DFT results

MoSi2-type Au₂Al, Pd_Al center, sublattice concentration 1/9 by GGA-PBEsol -> DOS near EF (about ±0.4 eV) 0.277 states/eV per atom
Mo₂Pd₃ (110) (space group I4/mmm, #139), t_film = 7.7 Å by SCAN+rVV10 -> E_vac − EF 4.69 eV